Simulation summary

aqueous cleavage of the Si-B bond of Si(OH)3-BH3⁻ (a cluster model of boron-doped silicon) by HF, 3 more waters included explicitly, 1 mol dm⁻³ etchant, proceeds directly with no adduct; ωB97M-V/C-PCM//B3LYP-D4 (remark: this method missed its lab check); ΔG‡(25 °C, largest rise from reactants or any earlier minimum) 72.6 kJ/mol; log10 of the per-bond transition state theory rate in s⁻¹ at 25 °C in 1 M etchant 0.1